DFT results

1. rubidium arsenide (Rb₃As) in P6₃/mmc, no. 194, Ge dopant on an As site (GeAs), 1 in 6: SevenNet-0 (machine-learned potential) ΔE_sub 1.54 eV
2. beta-Si3N4 in P63/m, Al substituting for Si, 1 in 12: GGA-PBEsol ΔE_sub 1.53 eV